First-principles data

When rhombohedral Mo₃WO₆ [R3] is calculated with DFT (LDA) (remark: doubtful: it includes the strain energy of another functional's geometry), the formation energy referenced to the R-3c phases of Mo₂O₃ and W₂O₃ is -5.826 meV/atom.